Crystal, Space group, Case, Functional, a-axis length [Å], Unit-cell parameter b [Å], Unit-cell parameter c [Å], Density [g/cc], Nearest-neighbor distance averaged over all atoms [Å], d_min(Si–first shell) [Å]
Co4RuSi10, C2/m, pressure: 8 GPa, PBE, 11.98, 3.768, 9.052, 5.410, 2.271, 2.236